formula; space group; case; functional; lattice constant a [Å]; lattice constant b [Å]; lattice constant c [Å]; density [g/cm³]; mean distance to the nearest neighbour [Å]; shortest distance from Sn to its first shell of neighbours [Å]
Ag5Sn; C2, no. 5; ε_biax = -2% in the (100) plane; r²SCAN; 9.035; 5.002; 5.568; 10.13; 2.883; 2.890